DFT results

CdAlBiTe in R3m, temperature: 600, bands: hse06, carriers: electrons, doping: 19 | perturbation theory (r²SCAN) | electronic relative permittivity ε$_{el}$ provided to AMSET: 11.5